Calculated properties

Calculations on Sn$_\text{Al}$ in AlV$_3$Zr$_2$ (space group R$\bar{3}$m) (1 of 4 replaced) with hybrid DFT (HSE06) yield an energy of substitution of -0.3 eV.
With SevenNet-0 (machine-learned potential), we obtain for a P-on-N substitution in antiperovskite InNSm3 (1 in 8) an energy of substitution of 1.8 eV.
Calculations on Sb$_\text{Se}$ in Cd$_2$MgSSe$_2$ (space group Imm2) (1 of 10 replaced) with SevenNet-l3i5 (machine-learned potential) yield an energy of substitution of 1.9 eV.
Calculations on Mo$_\text{Si}$ in BC8 silicon (1 of 64 replaced) with mBEEF (remark: doubtful: it includes the strain energy of another functional's geometry) yield an energy of substitution of 2.1 eV.